{"formula": "barium neodymium platinum oxide (BaNd2PtO5)", "sg": "P4/mbm, tetragonal", "xc": "r2SCAN meta-GGA", "remark": "without LO-TO splitting", "highest-frequency Γ mode without LO–TO splitting [1/cm]": 717}